Computed values

diamond-cubic Ge in No. 227, (111)-oriented surface, 16.6 Å thick hydrogen-passivated film by PBEsol (remark: doubtful: it includes the strain energy of another functional's geometry) => surface formation energy with respect to the bulk and H2 molecules 0.278 J/m^2